Simulation summary

r2SCAN+rVV10 run on Na2SrZnSb2 (Pmc21) finished: theoretical Eg = 0.4 eV